DFT results

| Crystal | Symmetry | Method | e–h directional contrast at the r²SCAN level |
|---|---|---|---|
| CuSi2P3 | Cmc21 | derived from a calculation of effective masses (r2SCAN on HSE06+D3's structure, without spin-orbit coupling) | 2.6 |